hafnium nitride in Fm3̄m, #225, on the lattice of TiN
functional: SCAN
DOS within ~0.2 eV of E_F: 0.234 states/eV per atom
Fermi velocity averaged over the Fermi surface: 13.33 10⁵ m/s

Li₂TaVSe₆ (lithium tantalum vanadium selenide) in R3, #146
functional: PBE
cell volume per atom: 21.7 Å³/atom

AuScO₂ (gold scandium oxide) in P4/mmm, #123, on the lattice of AuAlO2
functional: rVV10
DOS within ~0.2 eV of E_F: 0.535 states/eV per atom
Fermi velocity averaged over the Fermi surface: 2.388 10⁵ m/s

Ca₃Fe₂O₅ (calcium iron oxide) in Immm, #71
functional: PBE+U
net magnetization: 0.00 Bohr magnetons per atom

ScTiN₂ (scandium titanium nitride) in P4/mmm, #123
functional: PBEsol
remark: without LO-TO splitting
top zone-centre optical mode: 606 1/cm

Al2Te3 in P-3m1
functional: LDA
DOS within ~0.2 eV of E_F: 0.354 states/eV per atom

boron subphosphide in R3̄m, #166
functional: PBE
CBM effective mass: 0.38 m_0

B1 lead selenide, +1.6% biaxial strain in the (110) plane
functional: GFN1-xTB (tight binding)
strain energy per atom: 7.030 meV atom⁻¹
mean biaxial stress (tension positive): 2.618 GPa

sodium yttrium fluoride in R3̄m, #166, at 5 GPa
functional: LDA
cell volume per atom: 12.0 Å³/atom

Mn₁₀Fe₂InGa₃ intermetallic in Pm, #6
functional: PBE
cell volume per atom: 12.6 Å³/atom

CuGeSb₂S₅ in P3m1, #156, +1% biaxial strain in the (0001) plane
functional: rev-vdW-DF2
DOS within ~0.2 eV of E_F: 0.477 states/eV per atom
strain energy per atom: 1.314 meV atom⁻¹
mean biaxial stress (tension positive): 1.036 GPa

Sn₄Si₃C in P3m1, #156
functional: PBE
ρ: 4.744 g/cm^3
average nearest-neighbor distance ⟨d_NN⟩: 2.414 Å
cell length a: 4.113 Å
length of lattice vector c: 13.65 Å
avg. 1NN shell distance (Sn site): 2.565 Å

CrFeB₈ (chromium iron boride) in C2/m, #12
functional: PBEsol
cell volume per atom: 7.2 Å³/atom

Ti₃Ta₂VN₆ (titanium tantalum vanadium nitride) in Amm2, #38
functional: r2SCAN
cell volume per atom: 9.8 Å³/atom

spinel Y₂CdS₄ in Fd3̄m, #227, -0.5% biaxial strain in the (001) plane
functional: r2SCAN+D3(BJ)
average ε_∞: 5.528
zero-frequency electronic refractive index (directional average): 2.351

LaLiOS in P4/nmm, #129
functional: PBE+D3(BJ)
cell volume per atom: 17.0 Å³/atom